First-principles data

crystal	space group	theory	photon energy at which the direct absorption coefficient reaches 1 μm⁻¹ [eV]	theoretical offset of the absorption onset above the band gap [eV]	photon energy at which the direct absorption coefficient reaches 10 μm⁻¹ [eV]	absorption coefficient at 589 nm from direct transitions [per μm]	ideal PCE at 0.5 μm absorber thickness (direct transitions only) [%]
Tl2YGaBr6	No. 146	r2SCAN+rVV10 shifted to the HSE06 gap	3.96	0.33	4.07	0.00	0.1
barium zinc oxide	No. 152	r2SCAN shifted to the HSE06 gap	3.97	0.04	4.78	0.00	0.0
C14H18O10S2	No. 2	r2SCAN+rVV10 shifted to the HSE06 gap	4.35	0.07	4.63	0.00	0.0
LaPuO5	No. 15	r2SCAN shifted to the HSE06 gap	3.31	0.27	3.43	0.00	2.2
CdGe2Br6	No. 12	r2SCAN+rVV10 shifted to the HSE06 gap	3.38	0.15	3.85	0.00	1.8
ordered K0.5Li0.5LaBr4	No. 10	r2SCAN+rVV10 shifted to the HSE06 gap	4.80	0.14	5.02	0.00	0.0
parabrandtite (Ca2Mn(AsO4)2·2H2O)	-	r2SCAN+U shifted to the HSE06 gap	5.35	1.10	6.72	0.00	0.0
Ca2ZnMoO6	R3	r2SCAN shifted to the HSE06 gap	3.89	0.00	3.98	0.00	0.1